First-principles data

| formula | system | theory | remark | result |
|---|---|---|---|---|
| polar orthorhombic (Pca21) HfO2 | (011) growth plane, 0% biaxial strain | HSE06 on r2SCAN+rVV10 geometries | not checked against measurements | calculated band gap 6.1 eV |
| Y-doped monoclinic Hf0.5Zr0.5O2 (P21/c) with Y on 6.25% of cation sites and charge-compensating vacancies on 1.56% of O sites | epitaxial constraint: polar phase (001), biaxial strain -1%, orientation of lowest energy for this phase, 1 SQS, Hf15Zr15Y2O63 | r2SCAN meta-GGA | not checked against measurements | calculated band gap (counting any defect levels) 4.2 eV |
| wurtzite-type ZnO containing La at 8.33% of cation sites and charge-balancing cation vacancies at 4.17% of cation sites | 0 GPa, Zn42La4O48 quasirandom supercell, single configuration | r2SCAN meta-GGA | the same calculation in HSE06 missed its lab check | calculated band gap (counting any defect levels) 1.6 eV |
| Sc-substituted SrHfO3 perovskite (2 Sc replacing Hf, 1 O vacancy, 8-f.u. cell) | unstressed, most stable arrangement identified, Pm space group | r2SCAN+rVV10 | not checked against measurements | calculated band gap 3.4 eV |
| rutile-structured TiO2 with Ba-for-Ti and F-for-O substitutions (1 and 2, respectively, per 8-f.u. supercell) | lowest-energy atomic arrangement found, Imm2 after optimization at zero stress | DD-PBE0 on r2SCAN+rVV10 geometries | not checked against measurements; the rutile cell is partly reconstructed | calculated band gap 4.2 eV |
| TiO2 in the rutile structure with Al on 2 of the Ti sites and 1 O site left vacant in 16 formula units | lowest arrangement found, (101) film at 0% biaxial strain, space group Fmm2 | DFT-LDA | not checked against measurements; functionals give different space groups; for one orientation of the dopants | calculated band gap 1.9 eV |
| 180° domain wall parallel to (21-30) in BeO (wurtzite, P6_3mc) | IDB*, kink density 1 per 2.5 cells, wall displacement via kink migration, εxx = εyy = -2% with z along the polar axis | HSE06 on r2SCAN+rVV10 geometries | not checked against measurements; small changes of the gap are unreliable | calculated band gap (of a single domain, on the supercell's k-mesh) 10.0 eV; calculated band gap (with the walls, on the supercell's k-mesh) 10.0 eV; valence band edge relative to a single domain's -0.02 eV; conduction band edge relative to a single domain's 0.00 eV |
| ZrO2 in the monoclinic P21/c phase with cation-site fractions of 3.12% Al and 3.12% Ga and a compensating O-site vacancy fraction of 1.56% | 0 GPa, Zr30AlGaO63 quasirandom supercell, single configuration | GGA-PBEsol | not checked against measurements | calculated band gap (counting any defect levels) 3.5 eV |
| polar Pca2₁ ZrO2 containing Sc on 6.25% of cation sites together with compensating O-site vacancies on 1.56% of O sites | (001) thin film, 0% epitaxial strain, one Zr30Sc2O63 SQS supercell, lowest unconstrained path found for ferroelectric switching of 32 f.u. | HSE06 on r2SCAN+rVV10 geometries | - | calculated band gap (at the transition state) 5.1 eV |
| wurtzite AlN with Cr on 41.7% of the cation sites | stress-free, one quasi-random Al28Cr20N48 cell | HSE06 on r2SCAN+rVV10 geometries | this method missed its lab check; a structure wasn't relaxed in its final electronic state; an electronic state is unsure; a structure has almost no gap, so the k-mesh may be too coarse | calculated band gap (counting any defect levels) 0.5 eV |
| Sc-doped zinc-blende GaN (33.3% of cations replaced) | 0 GPa, Ga32Sc16N48 quasirandom supercell, single configuration | DFT-LDA | the same calculation in HSE06 missed its lab check | calculated band gap (counting any defect levels) 2.7 eV |